Calculated properties

1. Σ25 (710)[001] symmetric tilt grain boundary in β-Sn: r2SCAN meta-GGA (remark: r2SCAN puts another bulk phase lower; a lower structure may exist; may depend on the cell's size; the boundary is a wide layer) shortest Sn-Sn distance 2.92 Å